Calculated properties

## TaPt2 (space group Immm)
PBEsol results
theoretical energy gap: 0.00 eV